First-principles data

4H-polytype SiC(0001) carrying one OH on every surface Si atom, reaction O-H* + InMe3 → O-InMe2* + CH4 (first ligand exchange), in-plane supercell area of 0.98 nm² by r2SCAN+rVV10 (remark: on the hexagonally stacked one of this polytype's two terraces) => d(In–O) of the new bond in the product 2.11 Å
OH-covered bixbyite In2O3(111), bridging OH site density 3.4 per nm², reaction O-H* + InMe2(dmp) → O-InMe2* + NMe2Pr (first ligand exchange; dmp = 3-dimethylaminopropyl), A = 1.78 nm² per surface cell by r2SCAN+rVV10 => d(In-O) of the new bond, product 2.14 Å
(101) face of α-cristobalite (SiO2) bearing 4.9 single silanols (≡Si–OH) per square nanometre, reaction Sn-O-H* + InMe3 → Sn-O-InMe2* + CH4 (next cycle's ligand exchange; following O-H* + SnCl4 → O-SnCl3* + HCl and then O-SnCl3* + H2O → O-SnCl2(OH)* + HCl and then O-SnCl2(OH)* + H2O → O-SnCl(OH)2* + HCl and then O-SnCl(OH)2* + H2O → O-Sn(OH)3* + HCl; the grafted Sn is bonded to one O and one OH of the surface), in-plane supercell area of 1.63 nm² by r2SCAN+rVV10 (remark: other bonds change too; the starting surface has a lower form) => d(In–O) of the new bond in the product 2.40 Å
Si0.5Ge0.5 (100) with each dimer carrying OH on its Si atom and H on its Ge atom, alternating from one side of the row to the other, reaction O-H* + InMe3 → O-InMe2* + CH4 (first ligand exchange), A = 1.22 nm² per surface cell by r2SCAN+rVV10 (remark: one random arrangement of the alloy) => d(In-O) of the new bond, product 2.08 Å